## tetragonal Fe-Zn compound FeZn (P4/nmm, tetragonal)
DFT-r2SCAN results
volume: 13 Å³ per atom

## rhombohedral Ba$_{4}$Cu$_{3}$O$_{6}$(SeO$_{3}$) (R3m, rhombohedral)
r²SCAN+U results
maximum local magnetic moment: 0.53 μB
net magnetization: 0.00 T
energy gain of the FM state over the most stable alternative spin configuration: -140 meV per magnetic atom

## Cu3Pa7O19 (P63/m)
DFT-r2SCAN results
incompressibility: 143 GPa

## hexagonal ordered NaSe$_{0.5}$S$_{0.5}$(10$\bar{1}$1) surface (P$\bar{6}$m2, hexagonal)
r²SCAN+rVV10 results
surface energy γ: 0.5 J/m^2